monoclinic HfO2 in P21/c, N on O's site next to Ta on Hf's site, on the O site with 3 Hf neighbours at a mean 2.08 Å, net spin 1 μB at charge +3 and 0 μB at charge +2, in a metastable form at charge +3 by DD-r2SCAN (remark: one charge is never the lowest (negative U); the pair isn't bound at some charges; such values missed their lab check) => emission width at 0 K (electron capture at charge +3) 0.58 eV